monoclinic ZrO2, C_O-Sc_Zr, charge +1, spin 1, on the O site with 3 Zr at a mean 2.09 Å, about C1 symmetry, nucleus: Zr with 6 O at 2.10 to 2.23 Å and 1 C at 2.37 Å, 2.37 Å from the atom with the most spin by hybrid DFT (HSE06) (remark: the isotropic part is numerically unsure by about 3 MHz; the isotropic part lacks core polarization) → principal ⁹¹Zr hyperfine value (smallest in size) -29.1 MHz, principal ⁹¹Zr hyperfine value (middle in size) -30.6 MHz, principal ⁹¹Zr hyperfine value (largest in size) -47.9 MHz